1. amorphous In-Ga-Zn oxide (In:Ga:Zn = 2:1:2), O atom (bonded to 1 In, 1 Ga and 1 Zn; 3.25 Å from the defect) at an O vacancy with one H 2.2 Å away (charge -1; as H on metal; the missing O was bonded to 3 In and 1 Ga; the metals nearest to the vacant site are Ga at 1.6 Å, In at 2.2 Å, In at 2.5 Å, In at 2.5 Å and Ga at 3.4 Å): r2SCAN (remark: not checked against measurements; a learned potential made the glass; it may ionize in a larger cell; metals trap two of the electrons, and in HSE06 such forms are almost never as stable as charge +1; without the cell's charged background, about 0.2 eV higher per unit of positive charge; with the core hole its sign may differ) O 1s binding energy shift in the initial-state approximation, relative to the O mean in the pristine film -0.18 eV, initial-state contribution to the O 1s binding energy shift, referenced to the same atom with no defect present 0.34 eV
2. amorphous In-Ga-Zn oxide (In:Ga:Zn = 1:3:6), O atom (bonded to 4 Zn; 2.96 Å from the defect) at an O vacancy holding one H (charge -1; as H on metal; the missing O was bonded to 2 Ga and 2 Zn; nearest metals Zn at 1.8 Å, Zn at 2.2 Å, Ga at 2.7 Å, Ga at 3.1 Å and Ga at 3.4 Å): r2SCAN (remark: not checked against measurements; a learned potential made the glass; it may ionize in a larger cell; metals trap two of the electrons, and in HSE06 such forms are almost never as stable as charge +1; without the cell's charged background, about 0.2 eV higher per unit of positive charge; with the core hole its sign may differ) O 1s binding energy shift in the initial-state approximation, relative to the O mean in the pristine film -0.09 eV, initial-state contribution to the O 1s binding energy shift, referenced to the same atom with no defect present -0.15 eV
3. amorphous ternary oxide containing gallium and zinc in a mole ratio of 2 to 1, O atom (bonded to 2 Ga and 1 Zn; 3.56 Å from the defect) at an O vacancy holding two H (charge 0; as two H on metals; the missing O was bonded to 2 Ga and 2 Zn; nearest metals Zn at 1.7 Å, Ga at 2.0 Å, Ga at 2.2 Å, Zn at 2.4 Å and Zn at 3.5 Å): r2SCAN (remark: not checked against measurements; a learned potential made the glass; with the core hole its sign may differ) O 1s binding energy shift in the initial-state approximation, relative to the O mean in the pristine film 0.17 eV, initial-state contribution to the O 1s binding energy shift, referenced to the same atom with no defect present 0.15 eV
4. InGaZnO4 (amorphous), O atom (bonded to 3 In and 1 Ga; 3.81 Å from the defect) at an O vacancy with one H 2.7 Å away (charge -1; as H on metal; the missing O was bonded to 1 In and 3 Zn; the metals nearest to the vacant site are In at 1.4 Å, Zn at 2.2 Å, Zn at 2.4 Å, Zn at 3.0 Å and In at 3.2 Å): r2SCAN (remark: not checked against measurements; a learned potential made the glass; metals trap two of the electrons, and in HSE06 such forms are almost never as stable as charge +1; includes a lasting rearrangement of the glass; without the cell's charged background, about 0.2 eV higher per unit of positive charge; with the core hole its sign may differ) O 1s binding energy shift in the initial-state approximation, relative to the O mean in the pristine film -0.05 eV, initial-state contribution to the O 1s binding energy shift, referenced to the same atom with no defect present -0.04 eV
5. amorphous Ga-Zn oxide (Ga:Zn = 1:2), O atom (bonded to 1 Ga and 3 Zn; 3.09 Å from the defect) at an O vacancy holding one H (charge +1; as H on metal; the missing O was bonded to 4 Zn; nearest metals Zn at 1.7 Å, Zn at 1.9 Å, Zn at 2.1 Å, Zn at 2.4 Å and Zn at 3.4 Å): r2SCAN (remark: not checked against measurements; a learned potential made the glass; without the cell's charged background, about 0.2 eV higher per unit of positive charge; with the core hole its sign may differ) O 1s binding energy shift in the initial-state approximation, relative to the O mean in the pristine film 0.41 eV, initial-state contribution to the O 1s binding energy shift, referenced to the same atom with no defect present -0.01 eV
6. amorphous In-Ga-Zn oxide (In:Ga:Zn = 2:1:3), O atom (bonded to 3 In; 2.97 Å from the defect) at an O vacancy (charge +2; the missing O was bonded to 3 In and 1 Ga; nearest metals In at 2.2 Å, In at 2.3 Å, In at 2.5 Å, Ga at 2.6 Å and Ga at 3.1 Å): r2SCAN (remark: not checked against measurements; a learned potential made the glass; without the cell's charged background, about 0.2 eV higher per unit of positive charge; with the core hole its sign may differ) O 1s binding energy shift in the initial-state approximation, relative to the O mean in the pristine film -0.20 eV, initial-state contribution to the O 1s binding energy shift, referenced to the same atom with no defect present 0.04 eV
7. a-In–Ga–Zn–O with cation ratio In:Ga:Zn = 3:1:1, O atom (bonded to 1 In and 2 Ga; 3.37 Å from the defect) at interstitial H (charge +1; as a hydroxyl; nearest metals In at 2.5 Å, Ga at 2.6 Å, Zn at 2.6 Å, In at 2.6 Å and In at 2.7 Å): r2SCAN (remark: not checked against measurements; a learned potential made the glass; without the cell's charged background, about 0.2 eV higher per unit of positive charge; with the core hole its sign may differ) O 1s binding energy shift in the initial-state approximation, relative to the O mean in the pristine film 0.07 eV, initial-state contribution to the O 1s binding energy shift, referenced to the same atom with no defect present 0.23 eV
8. a-In–Ga–Zn–O with cation ratio In:Ga:Zn = 5:1:6, O atom (bonded to 1 In and 3 Zn; 3.02 Å from the defect) at two interstitial H from a split H2 (charge 0; as one H on metal and a hydroxyl; the metals nearest to either H are Zn at 1.7 Å, Zn at 1.8 Å, In at 2.7 Å, Zn at 2.7 Å and Zn at 2.7 Å): r2SCAN (remark: not checked against measurements; a learned potential made the glass; with the core hole its sign may differ) O 1s binding energy shift in the initial-state approximation, relative to the O mean in the pristine film 0.35 eV, initial-state contribution to the O 1s binding energy shift, referenced to the same atom with no defect present 0.13 eV
9. amorphous ternary oxide containing indium and gallium in a mole ratio of 1 to 2, O atom (bonded to 2 In and 1 Ga; to 3 In and 1 Ga without the defect; 2.07 Å from the defect) at an O vacancy (charge +2; the missing O was bonded to 2 In and 2 Ga; nearest metals Ga at 2.3 Å, In at 2.4 Å, Ga at 2.4 Å, In at 2.4 Å and Ga at 3.3 Å): r2SCAN (remark: not checked against measurements; a learned potential made the glass; without the cell's charged background, about 0.2 eV higher per unit of positive charge; with the core hole its sign may differ) O 1s binding energy shift in the initial-state approximation, relative to the O mean in the pristine film 0.09 eV, initial-state contribution to the O 1s binding energy shift, referenced to the same atom with no defect present 0.23 eV
10. a-In–Ga–Zn–O with cation ratio In:Ga:Zn = 1:1:2, O atom (bonded to 3 In and 1 Zn; 3.16 Å from the defect) at an O vacancy (charge +2; the missing O was bonded to 2 In, 1 Ga and 1 Zn; nearest metals In at 2.3 Å, Zn at 2.5 Å, Ga at 2.8 Å, In at 2.8 Å and Ga at 3.0 Å): r2SCAN (remark: not checked against measurements; a learned potential made the glass; without the cell's charged background, about 0.2 eV higher per unit of positive charge; with the core hole its sign may differ) O 1s binding energy shift in the initial-state approximation, relative to the O mean in the pristine film 0.12 eV, initial-state contribution to the O 1s binding energy shift, referenced to the same atom with no defect present 0.35 eV
11. amorphous ternary oxide containing gallium and zinc in a mole ratio of 1 to 1, O atom (neighbours Zn at 1.93 Å (which has 4 O), Ga at 1.94 Å (4 O), Ga at 1.96 Å (5 O); 3.5 Å from the defect) at interstitial H (charge -1; as H on metal; nearest metals Ga at 1.5 Å, Zn at 2.1 Å, Ga at 2.7 Å, Zn at 2.9 Å and Ga at 3.1 Å): r2SCAN (remark: not checked against measurements; a learned potential made the glass; usually not the lowest form at this charge; without the cell's charged background, about 0.2 eV higher per unit of positive charge; with the core hole its sign may differ) O 1s binding energy shift in the initial-state approximation, relative to the O mean in the pristine film -0.67 eV, initial-state contribution to the O 1s binding energy shift, referenced to the same atom with no defect present -0.82 eV
12. amorphous ternary oxide containing indium and gallium in a mole ratio of 1 to 5, O atom (bonded to 3 Ga; 3.16 Å from the defect) at an O vacancy with one H 3.2 Å away (charge -1; as H on metal; the missing O was bonded to 3 Ga; the metals nearest to the vacant site are Ga at 1.6 Å, In at 1.8 Å, Ga at 2.1 Å, Ga at 3.1 Å and Ga at 3.4 Å): r2SCAN (remark: not checked against measurements; a learned potential made the glass; metals trap two of the electrons, and in HSE06 such forms are almost never as stable as charge +1; without the cell's charged background, about 0.2 eV higher per unit of positive charge; with the core hole its sign may differ) O 1s binding energy shift in the initial-state approximation, relative to the O mean in the pristine film -0.31 eV, initial-state contribution to the O 1s binding energy shift, referenced to the same atom with no defect present -0.45 eV